Calculated properties

1. BaEr2O4 (space group Pnma): HSE06 mass density 8.42 g/cm^3, signed distance to the hull of all other phases (positive above) -13 meV per atom
2. BaGdO3 (space group R-3c): HSE06 mass density 6.76 g/cm^3, signed distance to the hull of all other phases (positive above) 250 meV per atom
3. LaBiSe (space group No. 129): r2SCAN mass density 7.95 g/cm^3, signed distance to the hull of all other phases (positive above) -60 meV per atom, cohesion energy 4.57 eV/atom, DOS(E<sub>F</sub>) 0.08 per eV per atom
4. CoBe (space group No. 221): r2SCAN mass density 6.62 g/cm^3, signed distance to the hull of all other phases (positive above) 4 meV per atom, cohesion energy 4.44 eV/atom, DOS(E<sub>F</sub>) 0.85 per eV per atom; vs measured: density 6.307 g/cm³ (X-ray density)
5. Sc<sub>2</sub>InN (space group No. 194): PBEsol mass density 5.43 g/cm^3, signed distance to the hull of all other phases (positive above) 29 meV per atom, DOS(E<sub>F</sub>) 0.57 per eV per atom
6. PZT 25/75 (Pb<sub>4</sub>ZrTi<sub>3</sub>O<sub>12</sub>) (space group No. 107): r2SCAN mass density 7.77 g/cm^3, signed distance to the hull of all other phases (positive above) 17 meV per atom, cohesion energy 5.83 eV/atom
7. NaNb2Te4 (space group P3m1): r2SCAN+rVV10 mass density 6.28 g/cm^3, signed distance to the hull of all other phases (positive above) 51 meV per atom, cohesion energy 4.16 eV/atom, DOS(E<sub>F</sub>) 0.59 per eV per atom
8. GeC<sub>6</sub>P<sub>2</sub>H<sub>18</sub>Cl<sub>4</sub> (space group No. 14): r2SCAN+rVV10 mass density 1.79 g/cm^3, signed distance to the hull of all other phases (positive above) 0 meV per atom, cohesion energy 3.77 eV/atom
9. WC-type ZrSe (space group No. 187): r2SCAN mass density 7.02 g/cm^3, signed distance to the hull of all other phases (positive above) -141 meV per atom, cohesion energy 5.66 eV/atom, DOS(E<sub>F</sub>) 0.08 per eV per atom
10. CaMg<sub>4</sub>Zn (space group No. 51): r2SCAN mass density 2.34 g/cm^3, signed distance to the hull of all other phases (positive above) 12 meV per atom, cohesion energy 1.84 eV/atom, DOS(E<sub>F</sub>) 0.43 per eV per atom
11. ditungsten pentoxide (W<sub>2</sub>O<sub>5</sub>) (space group No. 65): r2SCAN mass density 8.06 g/cm^3, signed distance to the hull of all other phases (positive above) 68 meV per atom, cohesion energy 6.49 eV/atom, DOS(E<sub>F</sub>) 0.16 per eV per atom
12. Rb<sub>2</sub>Ti<sub>2</sub>Se<sub>5</sub> (space group No. 15): r2SCAN+rVV10 mass density 4.30 g/cm^3, signed distance to the hull of all other phases (positive above) 31 meV per atom, cohesion energy 4.16 eV/atom
13. HgGeS (space group No. 11): r2SCAN+rVV10 mass density 6.96 g/cm^3, signed distance to the hull of all other phases (positive above) 79 meV per atom, cohesion energy 2.73 eV/atom
14. LaThCo4 (space group Pmmm): r2SCAN mass density 8.74 g/cm^3, signed distance to the hull of all other phases (positive above) 57 meV per atom, cohesion energy 4.83 eV/atom, DOS(E<sub>F</sub>) 0.66 per eV per atom
15. Cu3Au-type HfPt<sub>3</sub>: r2SCAN mass density 19.72 g/cm^3, signed distance to the hull of all other phases (positive above) -143 meV per atom, cohesion energy 7.00 eV/atom, DOS(E<sub>F</sub>) 0.05 per eV per atom
16. Ti<sub>5</sub>Rh<sub>6</sub>Al (space group No. 71): LDA mass density 8.83 g/cm^3, signed distance to the hull of all other phases (positive above) 6 meV per atom, DOS(E<sub>F</sub>) 0.88 per eV per atom
17. C14 ScFe2 (space group P63/mmc): r2SCAN mass density 5.93 g/cm^3, signed distance to the hull of all other phases (positive above) 18 meV per atom, cohesion energy 4.60 eV/atom, DOS(E<sub>F</sub>) 0.69 per eV per atom
18. CaCdBi2 (space group I4/mmm): r2SCAN mass density 8.03 g/cm^3, signed distance to the hull of all other phases (positive above) 22 meV per atom, cohesion energy 2.43 eV/atom, DOS(E<sub>F</sub>) 0.22 per eV per atom
19. SbSeI (space group Pnma): r2SCAN+rVV10 mass density 5.66 g/cm^3, signed distance to the hull of all other phases (positive above) -42 meV per atom, cohesion energy 2.68 eV/atom; vs measured: density 5.88 g/cm³ (298 K, X-ray)
20. Ba3ZnO4 (space group C2/c), no spin: r2SCAN+rVV10 mass density 6.01 g/cm^3, cohesion energy 4.94 eV/atom
21. Hf<sub>2</sub>Mn (space group No. 227): r2SCAN mass density 11.91 g/cm^3, signed distance to the hull of all other phases (positive above) 37 meV per atom, cohesion energy 5.38 eV/atom, DOS(E<sub>F</sub>) 0.71 per eV per atom
22. La9Al5Se21 (space group R3): HSE06 mass density 5.45 g/cm^3, signed distance to the hull of all other phases (positive above) -14 meV per atom
23. Y15RuAu16 (space group Fm-3m): r2SCAN mass density 10.51 g/cm^3, cohesion energy 4.67 eV/atom, DOS(E<sub>F</sub>) 0.45 per eV per atom
24. Gd<sub>3</sub>Ni<sub>6</sub>Al<sub>2</sub> (space group No. 229): r2SCAN mass density 8.23 g/cm^3, signed distance to the hull of all other phases (positive above) -16 meV per atom, cohesion energy 4.77 eV/atom, DOS(E<sub>F</sub>) 0.38 per eV per atom